First-principles data

Al3BGaP5 (R3m), (10-10) in-plane biaxial strain of +1%, no out-of-plane cell relaxation; evGW0@r²SCAN; computed bandgap energy 2.00 eV
L21 MnNi2Sb, uniaxially strained by +2% along [001], zero transverse strain; PBEsol; average nearest-neighbor distance ⟨dNN⟩ 2.603 Å; shortest bond length from Sb to its first coordination sphere 2.603 Å; distance from Sb to its farthest first-shell neighbor 2.603 Å